Computed values

Calculations on the (11-20) surface of Ni2Be2Si [P3m1] (no spin) with DFT (r2SCAN) yield a WF of 4.9 eV.
Calculations on RuNaO2(20-1) surface [#12] with DFT (r2SCAN) yield a WF of 3.9 eV.
With DFT (PBEsol), we obtain for ZnLiGe(210) surface [#216] a WF of 3.8 eV.
Calculations on Al2Fe7Ti2Si(100) surface [#71] with DFT (r2SCAN) yield a WF of 4.5 eV.